DFT results

According to PBEsol ΔSCF on r2SCAN+rVV10 geometries, a surface Hf atom (bonded to 4 O and 2 F, and to F of the adsorbate; 0.9 Å below the adsorbate-free surface's top heavy atom) beside reacted MoF6 (split into F5Mo (on Hf and O) and F (on Hf)) on monoclinic HfO$_{2}$ with a fluorinated (001) face carrying bridging fluorine at an areal density of 7.6 nm⁻² (adsorbate coverage of 0.95 per nm²) (remark: its lab check passed, but had no case like this; one of several forms of this termination; the surface is metastable, as it has a lower form; other products may be lower; less sure for a transition metal in a compound) has a core-level Hf 4f7/2 binding-energy shift (relative to the substrate's own line) of 0.69 eV.